Calculated properties

ordered ZnSiAs1.5P0.5 (space group C2, no. 5)
functional: LC-ωPBE
calculated band gap: 5.94 eV

K2AuCuTe2 (space group C2/m, no. 12)
functional: GGA-PBEsol
calculated band gap: 1.17 eV

Ga2B2N3As (space group R3m), on the lattice of Ga2B2N3P
functional: GGA-PBEsol
calculated band gap: 0.00 eV

iron diselenide (space group C2/m, no. 12)
functional: HSE06 hybrid DFT
calculated band gap: 1.37 eV
experimental value: FeSe2 (orthorhombic, Pnnm): band gap 1.0 eV